[r2SCAN+rVV10] Pmn21-HfO2 (polar orthorhombic) as a freestanding (110) slab 3 cation layers thick, indexed with a = 3.4 Å, b = 5.1 Å, c = 3.8 Å, no adsorbates (remark: not checked against measurements): surface energy (mean of both faces) = 1.66 J/m², energy relative to the bulk monoclinic (P21/c) phase = 912.8 meV per cation, energy of the crystal that it was cut from relative to the bulk monoclinic (P21/c) phase = 109.9 meV per cation, magnitude of the difference between its faces' vacuum levels = 0.00 eV
[PBE0-D3(BJ)//ωB97X-D3(BJ)] the gas-phase reaction Al(CH3CH(CH3)O)(CH3)2 + Si(OH)3(Si(OH)3) → Al(Si(OH)3)(CH3)2 + Si(OH)3(OCH(CH3)2), second reactant: a molecular model of an oxygen vacancy, which is an Si-Si bond; surface modeled: silica (remark: not checked against measurements; another of the model's groups binds in the highest saddle, which may lie too low): transition-state enthalpy at 298 K (relative to the separated reactants, singlet path, step 2 of 2) = -27.6 kJ/mol
[scalar-relativistic PBE0] two-atom system of uncharged Mg and Cr in free space, lowest state found, E(AB) − E(A) − E(B) (remark: not checked against measurements): interaction energy (0.15 Å apart) = 9994.2 eV, interaction energy (0.2 Å apart) = 5699.7 eV, interaction energy (0.25 Å apart) = 3588.0 eV, interaction energy (0.3 Å apart) = 2442.1 eV, interaction energy (0.35 Å apart) = 1684.2 eV, interaction energy (0.4 Å apart) = 1167.5 eV
[r2SCAN on r2SCAN+rVV10 geometries] clean Mo(110), surface Mo atom (bonded to 10 Mo, and to O of the adsorbate; 0.2 Å above the adsorbate-free surface's top heavy atom; one of 2 alike) beside intact adsorbed Mo(CO)6, surface coverage 0.89 nm⁻² (remark: partly dissociated, with a bond stretched by over 18%): Bader charge of Mo (ground state) = 0.18 e, Bader charge of Mo (with the core hole, counting its charge) = -0.23 e